Formula  Space group  Functional  Band gap Eg neglecting spin-orbit coupling (r2SCAN) [eV]
K4Bi2O5  P-1  r2SCAN  3.01
PS2ScSe2  P-1  r2SCAN  1.57
C3H7N9O  P21/c  r2SCAN  3.27
K2O7P2Pb  P-1  r2SCAN  4.86
O18P4V2Zn3  Fmm2  r2SCAN  1.73
Br8Ca3Cu2  C2/m  r2SCAN  2.73
AgAsBa  I41md  r2SCAN  0.23
ClLa2NO  C2/m  r2SCAN  2.60
BaMgZn2F8  P-1  r2SCAN  5.11
Mg3ZnO4  R-3m  r2SCAN  4.12
Y2ScN3  P-3m1  r2SCAN  0.46
At6Cs2LiSc  Fm-3m  r2SCAN  2.07